Simulation summary

Within DFT (PBEsol), O3 Pb1 Rb2 (Cmcm) (+0.8% strain applied along the [100] axis) is found to have a lattice constant a of 10.87 Å, a lattice constant b of 7.447 Å, a lattice constant c of 6.027 Å, a density of 5.803 g/cm³, a mean distance to the nearest neighbour of 2.318 Å and a shortest distance from Pb to its first shell of neighbours of 2.031 Å. Experiment gives unstrained O3 Pb1 Rb2 (Pnma) a density of 5.84 g/cm³ (single crystal, X-ray density, X-ray diffraction).
Within DFT (PBE), Zr2TiC (P63/mmc) is found to have a density of states within about 0.2 eV of the Fermi level of 0.620 states/eV per atom.
Cu4 In3 O8 Sc1 (C2/m) ((001) in-plane biaxial strain of +1.6%, no out-of-plane cell relaxation) was studied in DFT (PBE), where its mean in-plane stress, positive in tension equals 4.950 GPa.
Within rev-vdW-DF2, C1 Hf1 Si2 Te8 (P3m1) is found to have a density of states within about 0.4 eV of the Fermi level of 0.658 states/eV per atom.
Within DFT (PBEsol), zinc-blende AlAs (F-43m) is found to have a lattice constant a of 5.681 Å, a density of 3.691 g/cm³, a mean distance to the nearest neighbour of 2.460 Å, a shortest distance from Al to its first shell of neighbours of 2.460 Å and a longest distance from Al to its first shell of neighbours of 2.460 Å. As measured, AlAs (F-43m) has a = 5.661 Å (zincblende, 298 K) and a density of 3.76 g/cm³ (zincblende, calculated from lattice parameter).
AuGaSe2 (P3m1) was studied in DFT (PBEsol), where its density of states within about 0.2 eV of the Fermi level equals 0.306 states/eV per atom.
Ni3 Pt1 Sn4 (R3m) was studied in DFT-LDA, where its energy of formation equals -0.23 eV/atom.
C3 N1 Zr4 (R-3m) (lattice parameters set to Ti$_4$C$_3$N values) was studied in DFT (PBEsol), where its calculated band gap equals 0.00 eV.
Hf3Nb5C2N6 (Amm2) (+1% biaxial strain in the (001) plane) was studied in optB88-vdW, where its calculated band gap equals 0.00 eV.
Cs2SnPbCl3Br3 (Pm) (at 3 GPa) was studied in LAK, where its hole mass (harmonic mean over directions) equals 0.207 m_e.
Na2TaNbO6 (P4/mmm) (at 12 GPa) was studied in DFT (r2SCAN), where its density equals 5.908 g/cm³ and its mean distance to the nearest neighbour equals 2.099 Å.
Within DFT (PBE), Co1 Mo1 Ru1 Ti3 (P4mm) (biaxially strained by +0.5% in the (001) plane) is found to have a volume of 14.7 Å³/atom.